Calculated properties

formula & system & theory & M$_{tot}$ (q = 0) [μ_B] & M$_{tot}$ (q = -1) [μ_B] \\
\hline
monoclinic HfO$_2$ & nearest-neighbor La$_\text{Hf}$–Si$_\text{Hf}$ pair & HSE & 1 & 0 \\